Simulation summary

Task: estimate the r²SCAN+D3(BJ) result for ScAs3Se6 (#160) (on the lattice of ScSb3Se6).
Answer: lowest zone-center optical phonon frequency (negative if imaginary) -95.06 1/cm

Task: estimate the M11-L result for PtHfSi (#216).
Answer: computed band gap 1.41 eV

Q: What does rVV10 give for Cd2Ga2S5 (P-3m1)?
A: The Voigt–Reuss–Hill shear modulus is 20.63 GPa, the E_VRH is 53.88 GPa, the elastic stiffness constant C11 is 92.68 GPa, the elastic stiffness constant C12 is 41.74 GPa, the elastic stiffness constant C13 is 23.42 GPa and the elastic stiffness constant C33 is 65.34 GPa.

Q: What does sX-LDA give for ordered Sn0.5Ge0.5S2 (#82) (remark: doubtful: it relaxed to a cell whose proportions differ from the given one's by over 8%)?
A: The computed band gap is 2.76 eV.

Task: estimate the PBEsol result for Au4Nb (#87) (-0.8% uniaxial strain along [001]).
Answer: volume per atom 16.9 A^3/atom

Q: What does r²SCAN give for AlZnScO4 (#160) (-3.6% uniaxial strain along [0001], other dimensions held)?
A: The strain energy per atom is 15.11 meV/atom and the uniaxial stress (tension positive) is -12.47 GPa.

When unstrained ZnSe0.5Te0.5 (alloy, F-43m) is measured, the band gap is 2.12 eV.
Q: What does PBEsol+D3 give for ordered ZnSe0.5Te0.5 (#160) (+1% biaxial strain in the (0001) plane)?
A: The computed Eg^dir is 0.482 eV.

Q: What does PET-MAD-S 1.6 (machine-learned potential) give for ordered In0.75Al0.25As0.25Sb0.75 (#38) (remark: without LO-TO splitting)?
A: The top zone-centre optical mode is 309 1/cm.

Task: estimate the PBEsol result for Pb3Zn2SeSTe3 (Cm).
Answer: volume per atom 30.4 A^3/atom

Task: estimate the EAM (force field) result for ordered Zr0.75Ti0.25AuAl (#12) (remark: doubtful: it relaxed to a cell whose proportions differ from the given one's by over 8%).
Answer: ΘD (elastic) 206.0 K

Task: estimate the HSE06 result for AlCuHf2 (#38).
Answer: volume per atom 18.3 A^3/atom

Task: estimate the PET-MAD-S 1.6 (machine-learned potential) result for CdPb3STe3 (#160).
Answer: E_form -0.53 eV/atom

Q: What does r²SCAN give for Hg2Cd2Mg2Te3S3 (#5)?
A: The bulk modulus K is 47 GPa.

Q: What does LDA give for C54 TiGe2 (Fddd) (+1% biaxial strain in the (100) plane)?
A: The electronic DOS in a window of about ±0.2 eV centered on the Fermi energy is 0.366 states/eV per atom, the strain energy per atom is 2.996 meV/atom and the average of the two in-plane principal stresses (tension taken as positive) is 3.064 GPa.

Q: What does r²SCAN give for W2SO5 (#99) (+0.5% biaxial strain in the (110) plane) (remark: doubtful: two programs disagree under PBEsol)?
A: The lowest zone-center optical phonon frequency (negative if imaginary) is -68.27 1/cm.

Task: estimate the MACE-MPA-0 (machine-learned potential) result for CuMnCo2Sc2Ge4 (#21).
Answer: bulk modulus K 113 GPa